When the Ru(CH3)F4/Ru(0001) adsorption system is calculated with rev-vdW-DF2 (remark: some starts fell apart, so it may be short-lived), the maximum Ru-F bond length within the adsorbate is 2.27 Å.